Calculations on BaAu₂GeSe₂S₂ (C2) with r2SCAN+rVV10 yield an average atomic basin volume of barium from Bader analysis of 28.3 Å³, an average atomic basin volume of gold from Bader analysis of 26.6 Å³, an average atomic basin volume of germanium from Bader analysis of 14.0 Å³, an average atomic basin volume of selenium from Bader analysis of 29.6 Å³ and an average atomic basin volume of sulfur from Bader analysis of 27.1 Å³.
With r2SCAN+rVV10, we obtain for NiInZrTe₃ (P2₁/m) a DOS at the Fermi level of 0.43 per eV per atom.